At the r²SCAN+rVV10 level, a neutral Sb vacancy (VSb) in Ba3NiSb2O9 (space group P-3m1) (supercell of 30 atoms) (remark: doubtful: the run may have ended in a false, metastable or unconverged electronic or spin state) shows a total spin magnetic moment of the cell of 5 Bohr magnetons and a maximum site-projected spin moment of 1.906 Bohr magnetons.

At the r²SCAN level, Cs2PbCd2Se4 (space group C2/m) shows a conduction-band effective mass of 0.43 m_0.

According to r²SCAN, Cs2PdH2 (space group I4/mmm) has a bulk modulus of 14 GPa.

According to LDA, Ni6InGaN (space group F-43m) (remark: doubtful: it includes the strain energy of another functional's geometry) has a ΔEf of -0.26 eV/atom.